Calculated properties

At the r²SCAN+D3(BJ) level, HP1-S2Si (+2.4% shear strain between [010] and [100]) shows a harmonic mean of the directional hole effective masses of 1.470 m_e, an E(ε) − E(0) of 0.460 meV atom⁻¹ and a τ of 0.270 GPa.

At the PBEsol level, orthorhombic GeSi2Sn (Pmm2) (+4.5% biaxial strain in the (001) plane, other dimensions held) shows an E(ε) − E(0) of 43.60 meV atom⁻¹ and an average in-plane stress (σxx + σyy)/2 (tensile > 0) of 5.938 GPa.